First-principles data

We ran r2SCAN on HgAsSb in P3m1 (remark: doubtful: it relaxed to a cell whose proportions differ from the given one's by over 8%) and found that its bulk modulus is 21 GPa.
We ran PBEsol on Mn<sub>2</sub>IrRh<sub>2</sub>PtAl<sub>2</sub> in P-4m2, #115 and found that its min. optical phonon freq. at Γ (imag. as negative) is 100.8 1/cm.